Simulation summary

formula  symmetry  theory  result
titanium palladium carbide (Ti₆PdC₄)  Cmcm, No. 63  DFT-r2SCAN  interband part of Im ε(ω) at a photon energy of 3 eV 15; interband part of Im ε(ω) at a photon energy of 5 eV 11
RhPt8Al2  C2/m  DFT-r2SCAN  interband part of Im ε(ω) at a photon energy of 3 eV 12; interband part of Im ε(ω) at a photon energy of 5 eV 5.7
ScRu2RhGa4  R-3m  DFT-r2SCAN  interband part of Im ε(ω) at a photon energy of 0.5 eV 19; interband part of Im ε(ω) at a photon energy of 0.75 eV 21; interband part of Im ε(ω) at a photon energy of 1 eV 24; interband part of Im ε(ω) at a photon energy of 1.25 eV 22; interband part of Im ε(ω) at a photon energy of 1.5 eV 22; interband part of Im ε(ω) at a photon energy of 2 eV 19
Co-Pt compound Co₄Pt₃  I4/mmm, No. 139  DFT-r2SCAN  interband part of Im ε(ω) at a photon energy of 0.5 eV 82; interband part of Im ε(ω) at a photon energy of 0.75 eV 51; interband part of Im ε(ω) at a photon energy of 1 eV 50; interband part of Im ε(ω) at a photon energy of 1.25 eV 44; interband part of Im ε(ω) at a photon energy of 1.5 eV 33; interband part of Im ε(ω) at a photon energy of 2 eV 24
Pd-In-Sn compound Pd₇InSn₂  I4/mmm, No. 139  DFT-r2SCAN  interband part of Im ε(ω) at a photon energy of 3 eV 8.9; interband part of Im ε(ω) at a photon energy of 5 eV 5.0
Ta2Ni9Ga  P4/mmm  DFT-r2SCAN  interband part of Im ε(ω) at a photon energy of 0.5 eV 22; interband part of Im ε(ω) at a photon energy of 0.75 eV 28; interband part of Im ε(ω) at a photon energy of 1 eV 42; interband part of Im ε(ω) at a photon energy of 1.25 eV 49; interband part of Im ε(ω) at a photon energy of 1.5 eV 60; interband part of Im ε(ω) at a photon energy of 2 eV 34
nickel rhodium silicide (Ni₃RhSi₂)  Pmc2₁, No. 26  DFT-r2SCAN  interband part of Im ε(ω) at a photon energy of 3 eV 15; interband part of Im ε(ω) at a photon energy of 5 eV 8.3
Au3Ge2Sb2  C2/m  DFT-r2SCAN  interband part of Im ε(ω) at a photon energy of 0.5 eV 74; interband part of Im ε(ω) at a photon energy of 0.75 eV 59; interband part of Im ε(ω) at a photon energy of 1 eV 41; interband part of Im ε(ω) at a photon energy of 1.25 eV 34; interband part of Im ε(ω) at a photon energy of 1.5 eV 30; interband part of Im ε(ω) at a photon energy of 2 eV 23
Ti5Mo4Pd  P4/mmm  DFT-r2SCAN  interband part of Im ε(ω) at a photon energy of 3 eV 18; interband part of Im ε(ω) at a photon energy of 5 eV 13
Mg-Ir-Pd-Sn compound MgIrPdSn  F-43m, No. 216  DFT-r2SCAN  interband part of Im ε(ω) at a photon energy of 3 eV 9.1; interband part of Im ε(ω) at a photon energy of 5 eV 6.3
Ca2RhCu3Ge4  P-4m2  DFT-r2SCAN  interband part of Im ε(ω) at a photon energy of 3 eV 8.1; interband part of Im ε(ω) at a photon energy of 5 eV 8.0
Ca-Mg-Ni compound CaMg₇Ni₅  Imm2, No. 44  DFT-r2SCAN  interband part of Im ε(ω) at a photon energy of 0.5 eV 98; interband part of Im ε(ω) at a photon energy of 0.75 eV 46; interband part of Im ε(ω) at a photon energy of 1 eV 29; interband part of Im ε(ω) at a photon energy of 1.25 eV 23; interband part of Im ε(ω) at a photon energy of 1.5 eV 21; interband part of Im ε(ω) at a photon energy of 2 eV 14
CaMg3Ga2  C2/m  DFT-r2SCAN  interband part of Im ε(ω) at a photon energy of 0.5 eV 45; interband part of Im ε(ω) at a photon energy of 0.75 eV 35; interband part of Im ε(ω) at a photon energy of 1 eV 35; interband part of Im ε(ω) at a photon energy of 1.25 eV 36; interband part of Im ε(ω) at a photon energy of 1.5 eV 28; interband part of Im ε(ω) at a photon energy of 2 eV 23
Zr-Ta-Nb compound ZrTaNb₂  Fm-3m, No. 225  DFT-r2SCAN  interband part of Im ε(ω) at a photon energy of 0.5 eV 65; interband part of Im ε(ω) at a photon energy of 0.75 eV 29; interband part of Im ε(ω) at a photon energy of 1 eV 22; interband part of Im ε(ω) at a photon energy of 1.25 eV 19; interband part of Im ε(ω) at a photon energy of 1.5 eV 12; interband part of Im ε(ω) at a photon energy of 2 eV 7.2
Ta-Nb-Mo compound Ta₆NbMo₂  C2/m, No. 12  DFT-r2SCAN  interband part of Im ε(ω) at a photon energy of 3 eV 19; interband part of Im ε(ω) at a photon energy of 5 eV 18
Y-Ir-Pd compound Y₄IrPd₃  Pmm2, No. 25  DFT-r2SCAN  interband part of Im ε(ω) at a photon energy of 3 eV 12; interband part of Im ε(ω) at a photon energy of 5 eV 6.7